SrAlSbO5 in C2/c by DFT (r2SCAN) => elastic stiffness C11 194 GPa, elastic stiffness C12 72.6 GPa, elastic stiffness C13 75.3 GPa, elastic stiffness C22 299 GPa, elastic stiffness C23 90.4 GPa, elastic stiffness C33 234 GPa
CaLuAl3O7 in P2_1 by r2SCAN shifted to the HSE06 gap => static index of refraction (electronic only) 1.72, high-frequency dielectric constant ε_∞ 2.97, refractive index at 589 nm 1.74, Δn(λ → ∞) 0.013, double refraction for 589 nm light 0.015, Abbe value 56
C8H20N10Ni in P2_1/c by hybrid DFT (HSE06) => computed smallest direct gap 4.65 eV, bandgap calculated with spin–orbit coupling (SOC) 4.62 eV
TaPt3 in Pmmn by DFT (r2SCAN) => occupation n_5d per Ta atom 3.8, occupied Ta 5d band center relative to the Fermi level -3.66 eV, occupation n_5d per Pt atom 8.9, occupied Pt 5d band center relative to the Fermi level -3.89 eV
Ca3YRhO6 in R-3c by hybrid DFT (HSE06) => computed energy band gap 4.13 eV
Pd2AgSi4 in R-3m by DFT (r2SCAN) => ΔE_f -0.07 eV per atom
Rb2Ba2NpO6 in C2/m by DFT (r2SCAN) => magnetisation μ_0M 0.048 T
YAsO3 in P21/m by r2SCAN shifted to the HSE06 gap => static index of refraction (electronic only) 2.12, high-frequency dielectric constant ε_∞ 4.48, refractive index at 589 nm 2.17, Δn(λ → ∞) 0.064, double refraction for 589 nm light 0.073, Abbe value 27
CeZn3 in Pnma by DFT (r2SCAN) => ΔE_f -0.33 eV per atom
MgFe3(P2O7)2 in P2_1/c by r2SCAN+U => magnetization M 0.18 Bohr magnetons per atom
Cu2CdTe3O8Cl2 in P2/c by r2SCAN+U+rVV10 => occupation n_5p per Te atom 1.9, centroid of the occupied Te 5p PDOS (E_VBM = 0) -4.31 eV, occupation n_3p per Cl atom 5.6, centroid of the occupied Cl 3p PDOS (E_VBM = 0) -1.70 eV, occupation n_2p per O atom 5.0, centroid of the occupied O 2p PDOS (E_VBM = 0) -3.00 eV
Fe2Al in P-3m1 by DFT (r2SCAN) (remark: metallic, and in good metals electrons carry most of the heat) => κ_e at 300 K (Wiedemann–Franz, PBEsol) 92 W/m·K, bulk modulus divided by modulus of rigidity 1.87, v_l 6.53 km s⁻¹, transverse wave speed c_T 3.65 km s⁻¹, average sound speed v_avg 4.06 km s⁻¹, characteristic Debye temperature Θ 523 K, minimum lattice thermal conductivity 1.4 W/m·K
Rh3Pd2Pt3 in C2/m by DFT (r2SCAN) => magnetization M 0.50 Bohr magnetons per atom
GaTiSbO6 in P4_2nm by r2SCAN shifted to the HSE06 gap => direct optical absorption onset E_onset at 1 μm⁻¹ 4.41 eV, computed absorption onset energy minus bandgap 0.98 eV, direct optical absorption onset E_onset at 10 μm⁻¹ 4.98 eV, direct optical absorption coefficient α at λ = 589 nm 0.00 per μm, η_max of an ideal 0.5 μm thick solar cell (direct transitions only) 0.0 %
SrCd(SeO3)2 in P2_1/c by DFT (r2SCAN) => bulk modulus K 34 GPa
Zn5Ga in P-62m by DFT (r2SCAN) => orbital-resolved DOS at E_F for Zn 3d (eV⁻¹ per Zn atom) 0.007, orbital-resolved DOS at E_F for Ga 4s (eV⁻¹ per Ga atom) 0.098, orbital-resolved DOS at E_F for Ga 4p (eV⁻¹ per Ga atom) 0.26
URhGe2 in Immm by DFT (r2SCAN) => cell volume per atom 19.2 Å^3/atom
TiAl in Pnma by DFT (r2SCAN) => Al quadrupolar coupling constant C_Q (absolute value) 5.11 MHz, highest Al NQR frequency 1.48 MHz
La4Ga3Ge in Pmm2 by DFT (r2SCAN) => cell volume per atom 27.9 Å^3/atom
Co2GeO3 in P-1 by r2SCAN+U shifted to the HSE06 gap => principal refractive index at 589 nm (38° from b) 2.20, principal index of refraction at λ = 589 nm with vibration direction 39° from c 2.38, index of refraction at 589 nm approximately perpendicular to the bc-plane 2.49
CdSe in Pmmn by r2SCAN+rVV10 shifted to the HSE06 gap => refractive index along the a axis at 589 nm 2.64, index of refraction for b-polarized light (589 nm) 2.83, refractive index along the c axis at 589 nm 2.66 [experimental value: CdSe (P63mc): refractive index = 2.4475 (at 10000 nm, along c, 298 K); CdSe (hexagonal, P63mc): refractive index = 2.4682 (single crystal, at 2000 nm, in the basal plane, 298 K)]
LaPdAu3 in P21/m by DFT (r2SCAN) => Bader volume averaged over La sites 20.6 Å3, Bader volume averaged over Pd sites 19.1 Å3, Bader volume averaged over Au sites 21.4 Å3
VBO3 in P2_1/m by r2SCAN+U shifted to the HSE06 gap => static index of refraction (electronic only) 1.97, high-frequency dielectric constant ε_∞ 3.88, refractive index at 589 nm 2.04, Δn(λ → ∞) 0.167, double refraction for 589 nm light 0.219, Abbe value 15
Sc2ZrGa2 in P4/mbm by DFT (r2SCAN) => plasma frequency ω_p 3.75 eV, root-mean-square Fermi velocity 3.68 ×10⁵ m/s, product of electrical resistivity ρ and carrier mean free path λ 14.0 ×10⁻¹⁶ Ω m², lowest Drude plasma frequency 2.46 eV, largest principal value of ω_p 5.48 eV, ρλ product along the best axis 7.15 ×10⁻¹⁶ Ω m²